zinc-blende AlN: calculated and measured properties

LO phonon: calculated: r2SCAN+rVV10 915 cm⁻¹; PBE0 918 cm⁻¹; HSEsol 926 cm⁻¹; HSE06+D3 939 cm⁻¹; RPBE 855 cm⁻¹; DFT (PBEsol) 881 cm⁻¹; hybrid DFT (HSE06) 917 cm⁻¹; DFT (PBE) 869 cm⁻¹; B3LYP 911 cm⁻¹; revPBE 859 cm⁻¹; DFT-LDA 902 cm⁻¹; revPBE+D3 899 cm⁻¹; DFT (r2SCAN) 909 cm⁻¹; PBE+D3 889 cm⁻¹ | measured: 902 cm⁻¹ (zincblende); 897 cm⁻¹ (zincblende)
Lattice constant a: calculated: BEEF-vdW 4.405 Å; r2SCAN+rVV10 4.365 Å; PBE0 4.365 Å; DFT (PBEsol) 4.378 Å; hybrid DFT (HSE06) 4.365 Å; HSEsol 4.348 Å; r2SCANh 4.361 Å; DFT (PBE) 4.403 Å; DFT-LDA 4.342 Å; r2SCAN0 4.347 Å; DFT (r2SCAN) 4.37 Å; RPBE 4.43 Å; vdW-DF-cx 4.388 Å; LAK 4.379 Å | measured: 4.38 Å (zincblende); 4.35 Å (zincblende)
TO phonon: calculated: hybrid DFT (HSE06) 665 cm⁻¹; DFT (PBEsol) 649 cm⁻¹; rev-vdW-DF2 648 cm⁻¹; DFT (PBE) 635 cm⁻¹; r2SCAN-L 662 cm⁻¹; DFT (r2SCAN) 664 cm⁻¹; HSE06+D3 687 cm⁻¹; r2SCAN+D3 673 cm⁻¹; optB88-vdW 646 cm⁻¹; PET-OMAD, harmonic, on a structure that the potential relaxed and DFT didn't 647 cm⁻¹; B3LYP 650 cm⁻¹; PBE0 664 cm⁻¹; MS2 665 cm⁻¹; DFT-LDA 664 cm⁻¹ | measured: 655 cm⁻¹ (zincblende)
Band gap: calculated: HSE06+SOC 4.52 eV; r2SCAN-L 3.68 eV; hybrid DFT (HSE06) 4.57 eV; PBE0 5.29 eV; OFR2 3.41 eV; GW (G0W0@PBEsol) 4.77 eV; GW (G0W0@LDA) 4.85 eV; GW (G0W0@r2SCAN) 5.35 eV; mBJ 4.81 eV; optB86b-vdW 3.34 eV; GW (G0W0@HSE06) 5.35 eV; DFT (r2SCAN) 3.94 eV; DFT-LDA 3.24 eV; DFT (PBE) 3.31 eV | measured: 5.34 eV (zincblende); 5.4 eV (zincblende, indirect)
Electronic dielectric constant: calculated: PBE+D4 4.574; PBEsol+D3(BJ) 4.671; hybrid DFT (HSE06) 4.2; DFT (r2SCAN) 4.256; DFT (PBE) 4.618; r2SCAN shifted to the HSE06 gap 4.03; DFT-LDA 4.559; PBE+D3 4.555; PBEsol+D3(BJ)-ATM 4.618; DFT (PBEsol) 4.638; RPBE+D4 4.583; r2SCAN+D4 4.243; PBE+D3(BJ) 4.582; PW91 4.584 | measured: 4.2 (zinc blende)